Compound	Symmetry	Case	Method	Result
Co7 Cu1 Nb3 Ti1	R3m, No. 160	-4.5% uniaxial strain along [11-20]	r2SCAN	cell length a 4.738 Å; lattice constant c 23.31 Å; mass density 9.111 g/cc; mean nearest-neighbour (NN) spacing 2.402 Å; minimum first-shell distance around Ti 2.632 Å; longest center-to-vertex distance in the Ti coordination polyhedron 2.901 Å
Pb2CGe	R3m	+1.5% uniaxial strain along [0001]	r2SCAN	cell length a 4.076 Å; lattice constant c 21.16 Å; mass density 8.162 g/cc; mean nearest-neighbour (NN) spacing 2.433 Å; minimum first-shell distance around Ge 2.672 Å; longest center-to-vertex distance in the Ge coordination polyhedron 2.805 Å
ordered Sn0.25Ge0.75Te	Pmmm, No. 47	at 1 GPa	r2SCAN	cell length a 4.260 Å; lattice parameter b 6.046 Å; lattice constant c 8.550 Å; mass density 6.387 g/cc; mean nearest-neighbour (NN) spacing 2.985 Å; minimum first-shell distance around Ge 2.945 Å
Mo3 Ti4	C2/m, No. 12	-3% biaxial strain in the (100) plane	r2SCAN	cell length a 9.982 Å; lattice parameter b 4.336 Å; lattice constant c 5.126 Å; mass density 7.219 g/cc; mean nearest-neighbour (NN) spacing 2.627 Å; minimum first-shell distance around Mo 2.600 Å